Simulation summary

Si₂Tc₂Th (I4/mmm)
functional: DFT (r2SCAN)
least Grüneisen parameter of a zone-centre line above 50 cm⁻¹: 0.82
highest zone-centre line's Grüneisen parameter: 1.01
highest zone-centre line's slope with pressure: 2.50 cm⁻¹ per GPa
highest vibration at Γ, without the longitudinal shift: 387 cm⁻¹
highest Raman-active line's slope with pressure: 2.50 cm⁻¹ per GPa
bulk modulus under hydrostatic pressure: 156 GPa

La3GaSe6 (Cmc21), (110) surface
functional: r2SCAN+rVV10
surface energy: 0.61 J/m2

CsF₂Na (Cmcm)
functional: hybrid DFT (HSE06)
calculated band gap: 7.79 eV

AsMg₃N (I4/mcm)
functional: hybrid DFT (HSE06)
volume: 14.9 Å³/atom

(301̄)-oriented vaterite-type BErO₃ surface (C2/c)
functional: r2SCAN+rVV10
surface energy: 1.24 J/m2

Mg₂SeTe (P4̄m2)
functional: r2SCAN+rVV10
shear modulus: 15 GPa
Young's modulus: 40 GPa

Ga₃Nb₂ (P4/m)
functional: DFT (r2SCAN)
energy of formation: -0.33 eV/atom

CrLaO₆Te (P3̄1c), temperature: 300, mass of: La, mass: 69.7
functional: Boltzmann equation in r2SCAN+U, with La's mass set to 69.7
remark: without scattering by spins
lattice thermal conductivity along b at 300 K by the Boltzmann equation in r2SCAN+U, with one element's mass changed: 9.76 W/(m K)
lattice thermal conductivity along c at 300 K by the Boltzmann equation in r2SCAN+U, with one element's mass changed: 6.32 W/(m K)

SbSc₅Zn₂ (Cmcm)
functional: DFT (r2SCAN)
energy of formation: -0.50 eV/atom

GaO₃Si (P3̄1m)
functional: Boltzmann equation in the hybrid HSE06
ratio of the best direction's lattice thermal conductivity to the worst's at 300 K by the Boltzmann equation in HSE06: 1.65
lattice thermal conductivity in its worst direction at 300 K by the Boltzmann equation in HSE06: 30.78 W/(m K)
mean width of the phonons, as a share of their frequency, at 300 K by the Boltzmann equation in HSE06: 0.71 %
mean lattice thermal conductivity in HSE06 at 300 K: 44.1 W/(m K)

Bi₂OsSc₆ (P6̄2m)
functional: DFT (r2SCAN)
energy of formation: -0.61 eV/atom

Fe₅O₁₆P₄ (P1̄)
functional: r2SCAN+U
density: 3.81 g/cm³
energy above competing phases: 44 meV/atom

B₄BaRh₆ (P6/mmm)
functional: DFT (r2SCAN)
shear modulus: 89.2 GPa
Young's modulus: 231 GPa

Be₂CuGaTe₄ (I4̄), temperature: 300
functional: DFT (r2SCAN)
lattice thermal conductivity in its best direction at 300 K by the Boltzmann equation in r2SCAN: 18.11 W/(m K)
mean lattice thermal conductivity with one isotope of each element at 300 K by the Boltzmann equation in r2SCAN: 18.49 W/(m K)
share of the heat-carrying phonons' scattering that is by four-phonon collisions at 300 K by the Boltzmann equation in r2SCAN: 8.9 %
free path beyond which half of the heat is carried at 300 K by the Boltzmann equation in r2SCAN: 224.1 nm
lattice thermal conductivity along a at 300 K by the Boltzmann equation in r2SCAN: 18.11 W/(m K)
lattice thermal conductivity along b at 300 K by the Boltzmann equation in r2SCAN: 18.11 W/(m K)

CdSiBi2 (I-42d)
functional: r2SCAN+rVV10
net moment: 0.00 μB/atom

CaOsSi₂ (P2₁/m)
functional: DFT (r2SCAN)
bulk modulus: 123 GPa

SrPdTeO6 (P312)
functional: r2SCAN's bands fitted to HSE06's (with spin-orbit coupling)
band gap of the bands used, in HSE06 with spin-orbit coupling: 3.41 eV

GeSe₂ (Fdd2)
functional: DFT (r2SCAN)
density: 4.17 g/cm³
energy above competing phases: -26 meV/atom
cohesive energy: 3.29 eV/atom
measured: GeSe2 (orthorhombic): density = 4.345 g/cm³; GeSe2 (phase not stated): cohesive energy = 3.14 eV per atom (heats of formation)

Ni₅SbSc₁₂ (Immm)
functional: DFT (r2SCAN)
shear modulus: 34 GPa
Young's modulus: 88 GPa

BiTaO4 (P-1)
functional: DFT (r2SCAN)
lattice thermal conductivity in its best direction at 300 K by the Boltzmann equation in r2SCAN: 2.40 W/(m K)

MgO₅V₂ (Cmcm)
functional: r2SCAN+U
remark: without scattering by spins
lattice thermal conductivity along a at 300 K by the Boltzmann equation in r2SCAN+U: 6.92 W/(m K)
lattice thermal conductivity along b at 300 K by the Boltzmann equation in r2SCAN+U: 4.82 W/(m K)
lattice thermal conductivity along c at 300 K by the Boltzmann equation in r2SCAN+U: 7.23 W/(m K)
lattice thermal conductivity in its best direction at 300 K by the Boltzmann equation in r2SCAN+U: 7.23 W/(m K)
mean lattice thermal conductivity with one isotope of each element at 300 K by the Boltzmann equation in r2SCAN+U: 6.34 W/(m K)

La₃PdRh (P2₁/c)
functional: r2SCAN, for the best-conducting or the mean polarisation
remark: above a zero of ε1 at 2.74 eV that is too damped to count
energy of the lowest plasmon for the best-conducting or the mean polarisation: 10.64 eV

Hf₂N₃Zr₂ (C2/m)
functional: DFT (r2SCAN)
energy of formation: -1.68 eV/atom

GaNNb₃ (Cmcm)
functional: Boltzmann equation in r2SCAN
share of the lattice thermal conductivity that is tunnelling between modes at 300 K by the Boltzmann equation in r2SCAN: 0.86 %
mean width of the phonons, as a share of their frequency, at 300 K by the Boltzmann equation in r2SCAN: 0.41 %